[r2SCAN meta-GGA] TiAl [P4/mmm], L10 structure, in shear on (001) along [110], other stresses relaxed (remark: run without spin, though a magnetic state lies lower at the highest stress): lowest phonon frequency (over a small supercell's wavevectors without the translations, negative if imaginary, at 14% shear strain) = 1.82 THz, lowest phonon frequency (over a small supercell's wavevectors without the translations, negative if imaginary, at 17.5% shear strain) = 0.84 THz
[r2SCAN meta-GGA] amorphous In-Zn oxide (In:Zn = 1:3), Zn atom (bonded to 4 O; 3.77 Å from the defect) at an O vacancy (charge +2; the missing O was bonded to 1 In and 3 Zn; nearest metals Zn at 2.1 Å, Zn at 2.1 Å, In at 2.5 Å, Zn at 2.8 Å and In at 3.3 Å) (remark: not checked against measurements; a learned potential made the glass; without the cell's charged background, about 0.2 eV higher per unit of positive charge; with the core hole its sign may differ): initial-state Zn 1s binding-energy shift (relative to its element's mean in the defect-free film) = 0.29 eV, initial-state Zn 1s binding-energy shift (relative to the same atom without the defect) = -0.09 eV
[harmonic transition-state theory on r²SCAN+rVV10//rev-vdW-DF2] conversion of adsorbed CH₃CH(CH₃)OH to adsorbed CH₃CH(CH₂)OH plus adsorbed hydrogen on Ru(0001) covered beforehand by 1.3 DMPD per nm², 1.59 nm² cell, dmpd: 2,4-dimethylpentadienyl (remark: the same calculation in rev-vdW-DF2 missed its lab check on clean surfaces' barriers; may be too fast, as any rise to the separated fragments isn't counted): log10 of the forward rate constant in s⁻¹ (200 °C) = 7.0, log10 of the forward rate constant in s⁻¹ (300 °C) = 7.9, log10 of the forward rate constant in s⁻¹ (400 °C) = 8.5
[RPBE on rescaled r²SCAN geometries] C1 N1 Ti2 [I4₁/amd, #141], point defect Bᵢ, most stable site, B next to 1 N and 2 C and 1 Ti, B taken from α-rhombohedral B (remark: not checked against measurements): solution energy (without zero-point energy) = 3.26 eV
[r2SCAN meta-GGA] NbSi2 [P6222], C migration by the interstitial mechanism (remark: not checked against measurements): migration barrier for diffusion in three dimensions (without zero-point energy) = 1.19 eV, migration barrier for diffusion in three dimensions (with zero-point energy) = 1.17 eV
[DD-r²SCAN] beta-Si₃N₄ [P6₃/m, #176], C_{Si}-V_{N} associate, N sublattice position coordinated by 3 Si atoms, mean separation 1.74 Å, total spin magnetization 0 μB (charge state -1), 1 μB (charge state -2), metastable state of the -2 defect (remark: such barriers missed their lab check, and real ones can be far lower): classical capture barrier from the configuration-coordinate curves (electron capture at charge -1) = 0.00 eV, Marcus capture barrier (electron capture at charge -1) = 0.00 eV
[harmonic transition-state theory on rev-vdW-DF2] surface reaction SiH₂I₂* → SiHI₂* + H* on silicon-terminated TaSi₂(10-12) precovered with 7.9 CH₃/nm², periodic surface cell of 1.53 square nanometres (remark: this method missed its lab check on clean surfaces' barriers; the layer has a lower arrangement that the search missed; the surface itself rearranges; the saddle is mainly another motion than the bond's breaking): log10 of the reaction probability per collision from the gas (300 °C, if the layer doesn't block it) = -6.0
[r²SCAN+rVV10] fluorinated m-HfO₂(-111), F areal density 18.3 × 10¹⁴ cm⁻², top Hf atom (originally bonded to 6 F; already out on the surface, 6.3 Å from its lattice site) carrying 3 Me2amd (the surface has 3 F fewer; Me2amd = N,N'-dimethylacetamidinate), after surface restructuring, in a cell of 1.31 nm² (remark: the surface has many rebuilt forms, and lower ones may exist; the surface is metastable, as it has a lower form): Bader charge of the Hf atom = 2.65 e, total Bader charge of the ligands = -1.61 e, outward displacement of the Hf atom = 0.07 Å, length of the Hf atom's shortest bond to the surface = 2.18 Å, number of the Hf atom's remaining bonds to the surface = 2